DFT results

a Ge dangling bond (backed by three Ge) near the interface of Al2O3 on Ge(001) (0.6 Å into the Ge from interface 2, the lower (001) face of Ge against Al2O3, total charge -1, reaction: Ge-H + H in a bond of the channel → bare Ge + H2) was studied in r2SCAN (remark: one path at one site in one model; the bonds that change differ from those named; not checked against measurements), where its energy of the initial state relative to the neutral dangling bond alone, H2 in the gas and an electron at the conduction edge of Ge equals 0.66 eV and its energy of the transition state relative to the neutral dangling bond alone, H2 in the gas and an electron at the conduction edge of Ge equals 1.20 eV.